Computed values

According to r2SCAN, Ba2MgGe2O7 (P-421m) has a Kurtz–Perry effective second-harmonic generation coefficient d_KP of 0.04 pm/V, a maximum SHG coefficient d for parallel pump and harmonic polarizations of 0.05 pm/V and a nonlinear optical Miller delta δ_M of 0.005 pm/V.

According to r2SCAN, CuGa3P2Se2 (P-4m2) has a Kurtz–Perry effective second-harmonic generation coefficient d_KP of 49.5 pm/V, a maximum SHG coefficient d for parallel pump and harmonic polarizations of 67.6 pm/V and a nonlinear optical Miller delta δ_M of 0.083 pm/V.

According to r2SCAN, Li2ZrTeO6 (R3) has a Kurtz–Perry effective second-harmonic generation coefficient d_KP of 1.69 pm/V, a maximum SHG coefficient d for parallel pump and harmonic polarizations of 3.01 pm/V and a nonlinear optical Miller delta δ_M of 0.065 pm/V.

At the r2SCAN level, Ge2SeS (R3m) shows a Kurtz–Perry effective second-harmonic generation coefficient d_KP of 45.5 pm/V, a maximum SHG coefficient d for parallel pump and harmonic polarizations of 88.7 pm/V and a nonlinear optical Miller delta δ_M of 0.114 pm/V.